We ran r²SCAN on HSE06 geometries on a silicon-on-carbon antisite adjacent to a vanadium substitutional on silicon in 4H-silicon carbide (4H polytype, charge 0, spin 1/2, on the quasi-cubic site of C and the quasi-cubic site of Si, about C1 symmetry, nucleus: C with 3 Si at 1.85 to 1.86 Å and 1 V at 1.99 Å, 1.99 Å from the atom with the most spin) and found that its spin density integrated over the atom's Voronoi cell is 0.021 electrons.

When the La_{Hf}–W_{Hf} center in HZO (No. 7) (polar orthorhombic phase, Hf and Zr in alternate (001) planes, charge -2, spin 3/2, about C1 symmetry, nucleus: Zr with 7 O at 2.05 to 2.31 Å, 3.46 Å from the atom with the most spin) is calculated with r²SCAN on HSE06 geometries (remark: not checked against measurements), the quadrupolar coupling constant of ⁹¹Zr is -21.1 MHz.

When the F-decorated Σ13(510)/[001] STGB in bcc-W (at interstitial sites, 3.91 atoms nm⁻² of solute) is calculated with PBEsol + Landauer transport (remark: the same calculation in r2SCAN missed its lab check on pure metals' clean boundaries; may not be converged), the change in specific resistance relative to the clean grain boundary is 0.974 fΩ m², the area-specific resistance is 1.73 fΩ m², the average electron reflection coefficient is 62.4 % and the areal Landauer conductance is 0.3607 ×10¹⁵ S/m².

We ran HSE06 on r²SCAN geometries on a Ga atom (bonded to 4 O; 3.91 Å from the defect) at an O vacancy holding one H (charge +1; as H on metal; the missing O was bonded to 2 Ga and 1 Zn; nearest metals Ga at 1.9 Å, Zn at 2.0 Å, Ga at 2.5 Å, Ga at 2.5 Å and Zn at 3.5 Å) in amorphous GaZnO_x (Ga/Zn = 2/1) (remark: such values missed their lab check; a learned potential made the glass; includes a lasting rearrangement of the glass) and found that its ⁷¹Ga quadrupole coupling constant (C_Q) is -10.0 MHz.

We ran LAK on r²SCAN+rVV10 geometries on 2H-MoTe₂ (space group P63/mmc) doped with 1.6×10²¹ cm⁻³ sulfur occupying 6.25% of the tellurium sites (non-SOC calculation, bulk layered phase, ordered array of charge-neutral dopants, undoped lattice constants from r2SCAN+rVV10) (remark: not checked against measurements) and found that its relative conduction band velocity at EF assuming one electron per dopant (doped over undoped, with the dopant-array band-folding correction) is 0.96, its fraction of spectral weight remaining in the unfolded conduction band at the one-electron-per-dopant filling level is 71 %, its projection of the conduction band onto S atoms at the Fermi energy for one electron per dopant atom is 0.8 % and its percentage contribution of the replaced atom to the undoped conduction band, at the level it would fill to if each dopant gave one electron is 1.0 %.

We ran HISS on the C_{O}–v_{O} center in β-gallium oxide (first O site 4-coordinate by Ga, mean 2.01 Å, second O site 3-coordinate by Ga, mean 1.87 Å, spin-only moments 1 μB (charge +3) and 0 μB (charge +2)) (remark: one charge is never the lowest (negative U); the pair isn't bound at some charges) and found that its ΔQ (+3/+2) is 2.57 amu^½ Å and its maximum atomic displacement between charge states +3 and +2 is 0.16 Å.

When N on O's site next to interstitial H in cubic Y2O3 (Ia-3) (charge +1, spin 1/2, about C1 symmetry, nucleus: N with 1 H at 1.04 Å and 4 Y at 2.40 to 2.60 Å, part of the defect and with the most spin) is calculated with PBEsol on HSE06 geometries (remark: this charge is never the stable one; the sign means little, as η is near 1), the ¹⁴N NQCC is 3.57 MHz.

When an O atom (bonded to 1 In and 2 Zn; 2.76 Å from the defect) at interstitial H (charge +1; as a hydroxyl; nearest metals Zn at 2.3 Å, Zn at 2.3 Å, Zn at 2.6 Å, Zn at 2.9 Å and In at 3.0 Å) in amorphous InZnO_x (In/Zn = 1/1) is calculated with r²SCAN (remark: not checked against measurements; a learned potential made the glass; without the cell's charged background, about 0.2 eV higher per unit of positive charge; with the core hole its sign may differ), the O 1s binding energy shift in the initial-state approximation, relative to the O mean in the pristine film is -0.01 eV and the change in the atom's initial-state O 1s binding energy on introducing the defect is -0.02 eV.

We ran r²SCAN on the v_{O}–Hᵢ center in antiferrodistortive strontium titanate (+1 charge state, O site with O–Ti 1.96 Å ×2 and O–Sr 2.67–2.85 Å ×4) (remark: the H fills the vacancy) and found that its average net Bader charge of 2 titanium atoms at a distance of 2.0 Å from the defect centre is 2.23 e, its average net Bader charge of 8 oxygen atoms at a distance of 2.7 Å from the defect centre is -1.31 e, its average net Bader charge of 2 strontium atoms at a distance of 2.7 Å from the defect centre is 1.62 e, its average net Bader charge of 2 strontium atoms at a distance of 2.9 Å from the defect centre is 1.62 e, its Bader charge of one O atom 3.8 Å from the defect center is -1.29 e and its average net Bader charge of 2 oxygen atoms at a distance of 3.9 Å from the defect centre is -1.28 e.

We ran TASK on r²SCAN geometries on W_Ti-doped TiO₂ anatase (I41/amd) at 3.12% Ti-site occupancy (9.1×10^20 cm^-3) (neutral dopants arranged periodically, fixed undoped r2SCAN cell, without spin-orbit interaction) (remark: the same calculation in HSE06 missed its lab check) and found that its optical effective mass of the conduction electrons is 1.14 m_0 and its unscreened Drude plasma energy is 1.49 eV.

When near-interface N_Si in the SiO₂/Si(001) system (Si side of interface 2, 2.9 Å in, site bound to 4 Si) is calculated with HSE06 (remark: one site in one model; this method missed its lab check), the ε(+1/0) − E_VBM, Si is 0.14 eV, the Ec − E(+1/0), Si is 0.99 eV, the +1/0 CTL referenced to the VBM of amorphous SiO₂ is 3.99 eV, the thermodynamic transition level (+1/0), energy below the conduction band minimum of amorphous SiO₂ is 3.48 eV, the ε(0/-1) − E_VBM, Si is 0.87 eV and the Ec − E(0/-1), Si is 0.26 eV.

We ran r²SCAN on HSE06 geometries on the Au_{Si}–Mnᵢ center in c-silicon (charge 0, spin 2, about Cs symmetry, nucleus: Si with 3 Si at 2.33 to 2.38 Å, 1 Au at 2.47 Å and 1 Mn at 2.73 Å, 2.73 Å from the atom with the most spin, mean of 2 alike) (remark: sensitive to the k-mesh) and found that its spin density integrated over the atom's Voronoi cell is -0.089 electrons.